Formula & Symmetry & Case & Method & Remark & Result \\
\hline
Rh & Fm-3m, no. 225 & freestanding (110) thin film (t = 2.96 nm), 22-atomic-layer-thick film & PBEsol on rescaled r2SCAN geometries & functionals differ widely on its moments & largest atomic moment, m_max 0.00 Bohr magnetons \\
HfN & Fm-3m, no. 225 & isolated [110] wire in vacuum, 0.6 nm in diameter,, wire stoichiometry Hf4N4, 8 atoms in the 1D unit cell & PBEsol on rescaled r2SCAN geometries & - & largest atomic moment, m_max 0.46 Bohr magnetons; minimum atomic magnetic moment m_min (negative when opposite to the largest moment) -0.39 Bohr magnetons; Σμ_i over all atoms in the 8-atom cell 0.47 Bohr magnetons \\
NbP & I4_1md, no. 109 & freestanding (112) thin film (t = 0.66 nm), non-symmetric slab, 6 layers of atoms, niobium-terminated upper face decorated with ordered fluorine adatoms at an areal density of 3.4 nm⁻² & PBEsol on rescaled r2SCAN geometries & functionals differ widely on its moments & largest atomic moment, m_max 0.00 Bohr magnetons \\
NbSi2 & P6_222, no. 180 & isolated [0001] wire in vacuum, 0.87 nm in diameter,, wire stoichiometry Nb9Si18, 27 atoms in the 1D unit cell & RPBE on rescaled r2SCAN geometries & partly reconstructed from the ideal cut; functionals differ widely on its moments & largest atomic moment, m_max 0.00 Bohr magnetons \\
NbAs & I41md & free-standing 1.13 nm thick (112) film, 10 atomic layers, unlike faces with the top one Nb-terminated, with 3.2 O atoms/nm² adsorbed in an ordered layer on the top face & r²SCAN & magnetic here, unlike the bulk, perhaps spuriously; functionals differ widely on its moments & largest atomic moment, m_max 0.73 Bohr magnetons; minimum atomic magnetic moment m_min (negative when opposite to the largest moment) -0.03 Bohr magnetons; Σμ_i over all atoms in the 21-atom cell 1.60 Bohr magnetons \\
Nb3Al & Pm-3n, no. 223 & freestanding (100) thin film (t = 1.76 nm), 13-layer slab, Al/Nb-terminated on both sides & r²SCAN & magnetic here, unlike the bulk, perhaps spuriously; functionals differ widely on its moments & largest atomic moment, m_max 0.14 Bohr magnetons; minimum atomic magnetic moment m_min (negative when opposite to the largest moment) -0.14 Bohr magnetons; Σμ_i over all atoms in the 27-atom cell 0.01 Bohr magnetons \\
Al2Sc & Fd-3m, no. 227 & isolated [110] wire in vacuum, 0.62 nm in diameter,, wire stoichiometry Al6Sc3, 9 atoms in the 1D unit cell & RPBE on rescaled r2SCAN geometries & functionals differ widely on its moments & largest atomic moment, m_max 0.34 Bohr magnetons; minimum atomic magnetic moment m_min (negative when opposite to the largest moment) -0.01 Bohr magnetons; Σμ_i over all atoms in the 9-atom cell 0.62 Bohr magnetons \\
Ta2N & P-3m1 & free-standing 1.02 nm diameter [0001] nanowire, 30 atoms per repeat, as Ta20N10 & RPBE on rescaled r2SCAN geometries & functionals differ widely on its moments; another spin state competes & largest atomic moment, m_max 0.14 Bohr magnetons; minimum atomic magnetic moment m_min (negative when opposite to the largest moment) -0.06 Bohr magnetons; Σμ_i over all atoms in the 30-atom cell 0.69 Bohr magnetons \\